According to HSE06, a Lu atom occupying a Hf lattice site (Lu_Hf) in ferroelectric orthorhombic HfO2 (charge +1, spin 1, about C1 symmetry, nucleus: O with 2 Hf at 2.12 to 2.16 Å, 1 Lu at 2.35 Å and 1 O at 2.36 Å, with the most spin) (remark: a lower, rearranged state exists; the electron may be partly the host's own) has a spin-up minus spin-down p occupation in the atom's PAW sphere of 0.534 electrons.